Computed values

- Al$_3$MoC$_4$ [No. 166]: DFT-PBEsol V/N 9.7 Å³ per atom